Computed values

We ran DFT (PBEsol) on monoclinic LaSr2AgSe4 in P2/m, #10 and found that its effective mass of electrons is 0.47 mₑ.

We ran EAM (force field) on CsCl-type AlPd (+2.4% biaxial strain in the (001) plane, other dimensions held) and found that its energy difference ΔE with respect to the unstrained lattice is 9.053 meV/atom and its mean in-plane stress (negative in compression) is 3.761 GPa.

When tetragonal Au3Ca2Sr in P4/mmm, #123 is calculated with PET-OMAD-S (machine-learned potential), the V/N is 24.0 Å3/atom.

We ran DFT (r2SCAN) on trigonal Zn2Cu2Ca3P4 in P-3m1, #164 (-4.5% uniaxial strain along [0001]) and found that its calculated direct band gap is 0.420 eV.

We ran hybrid DFT (HSE06) on rhombohedral ordered Mg0.25Cd0.75S in R3m, #160 (-1.5% biaxial strain in the (10-10) plane) and found that its calculated direct band gap is 2.438 eV, its energy difference ΔE with respect to the unstrained lattice is 2.974 meV/atom and its mean in-plane stress (negative in compression) is -1.280 GPa.

When Sc4InYN6 in C2/m is calculated with PET-OMat-S (machine-learned potential), the B0 is 178 GPa.

We ran DFT (PBEsol) on tetragonal GaW4Ge in P4/mmm, #123 (remark: without LO-TO splitting) and found that its highest phonon wavenumber at q = 0 (without LO–TO splitting) is 219 cm-1.

When cubic VNb2Ti in F-43m, #216 is calculated with MACE-MPA-0 (machine-learned potential), the V/N is 16.7 Å3/atom.

When tetragonal Co2CdP2 in I4/mmm, #139 (+1.5% biaxial strain in the (100) plane) is calculated with hybrid DFT (HSE06), the calculated band gap Eg is 0.00 eV.

When cubic Zn7Zr in Fm-3m, #225 is calculated with PET-MAD-S 1.6 (machine-learned potential), the heat of formation is -0.04 eV atom⁻¹.

We ran DFT (PBEsol) on trigonal Nb2Ta3HfC3 in P3m1, #156 (remark: doubtful) and found that its density of electronic states g(E) within roughly 0.2 eV on either side of the Fermi level is 0.503 states/eV per atom.

We ran rev-vdW-DF2 on trigonal W2CuCoP4 in P-3m1, #164 and found that its heat of formation is -0.37 eV atom⁻¹.